rhombohedral Au2PdSn (R3m, rhombohedral); HSE03; calculated band gap 0.00 eV
Heusler TiCo2Al (Fm-3m, cubic), +1% uniaxial strain along [110]; DFT (LDA); calculated band gap 0.00 eV
tetragonal CaMgSe2 (P4/mmm, tetragonal), -0.5% biaxial strain in the (100) plane; hybrid DFT (HSE06); calculated band gap 2.12 eV
monoclinic Ca2MgN2 (C2/m, monoclinic); r2SCANh; calculated band gap 1.19 eV
AlB2-type scandium diboride (P6/mmm, hexagonal), +0.8% biaxial strain in the (0001) plane; hybrid DFT (HSE06); calculated band gap 0.00 eV; vs experiment: unstrained ScB2 (P6/mmm): band gap = 0 eV (a metal, no gap)
monoclinic Mg6Ga3Si2Ge (C2, monoclinic); HISS; calculated band gap 0.00 eV
D0a NbNi3, +1.6% biaxial strain in the (010) plane, other dimensions held; r2SCAN+SOC; calculated band gap 0.00 eV
rhombohedral Zr2CO (R-3m, rhombohedral), +1% uniaxial strain along [0001], other dimensions held; AM05; calculated band gap 0.00 eV